Simulation summary

TlInF3 (space group C2/m), (110) surface, 16.7 Å film
functional: r2SCAN meta-GGA
mean nearest-neighbor separation: 2.208 angstrom
slab thickness between the outermost nuclei: 15.77 angstrom
minimum distance between any two atoms: 2.084 angstrom

Al2As3Ga2P (space group Fmm2, #42), Te substituting for As (Te_As) (site 1 of 2), 1 in 12
functional: MACE-MPA-0+D3(BJ) (machine-learned potential)
substitutional energy: 0.1 eV

Au3Ni4 (space group I4/mmm, #139)
functional: PBEsol+DMFT
maximum long-time d-shell magnetic moment in the paramagnetic phase: 0.393 Bohr magnetons
largest instantaneous d-shell magnetic moment: 1.026 Bohr magnetons
effective mass enhancement: 2.595

(110) RuTi3 surface (space group Fm-3m, #225), 4.4 Å film
functional: HSE06 hybrid DFT
computed band gap Eg: 0.0 eV

Fe8Zn (space group I4/mmm, #139)
functional: DFT (PBEsol)
length of lattice vector a: 8.428 angstrom
c lattice constant: 2.823 angstrom

(001) PoY surface (space group Fm-3m, #225), 12.5 Å film
functional: HSE06 hybrid DFT
vacuum work function: 3.2 eV

Be12W (space group I4/mmm, #139), neutral H interstitial defect (H_i), 52-atom cell
functional: r2SCAN meta-GGA
largest displacement magnitude among host-lattice atoms: 0.081 angstrom

In4N2PAs (space group Cm)
functional: SOGGA11
DOS within ~0.4 eV of EF: 0.103 states/eV per atom

Au2Sc2Zn3, film, in (100) orientation,, about 9 Å thick (on the ordered crystal's own axes), with Ag for the outermost Au
functional: vdW-DF-C09
DOS within ~0.2 eV of EF: 0.822 states/eV per atom

Cd5O6Zn (space group C2/m, #12)
functional: optPBE-vdW
remark: doubtful: it includes the strain energy of another functional's geometry
heat of formation: -1.2 eV atom⁻¹

(100) Ni3Pt surface (space group I4/mmm, #139), 7.2 Å film
functional: HSEsol
computed band gap Eg: 0.0 eV

(100) AsLaPdRhSb surface (space group P4/nmm, #129), 13.4 Å film
functional: HSE06 hybrid DFT
remark: doubtful: it includes the strain energy of another functional's geometry
E_surf: 1.1 J m⁻²

MoNb6Sn (space group Pm-3, #200), As substituting for Sn (As_Sn), 1 in 4
functional: r2SCAN meta-GGA
length of lattice vector a: 5.233 angstrom
doped-site bond distance d_avg, averaged over the 12 nearest neighbours: 2.892 angstrom
volumetric strain based on volume per atom: -1.088 %

O8P2W (space group C2/m, #12), Si substituting for P (Si_P) (site 2 of 2), 1 in 8
functional: HSE03
remark: doubtful
computed maximum bandgap in the neighbourhood of the Fermi energy: 1.994 eV

PdPtNi2SiGe (space group P21/m)
functional: r2SCAN meta-GGA
atomic volume: 13 Å^3/atom

(100) Hf2Si surface (space group I4/mcm, #140), 6.5 Å film
functional: DFT-LDA
remark: doubtful: it includes the strain energy of another functional's geometry
E_surf: 3.0 J m⁻²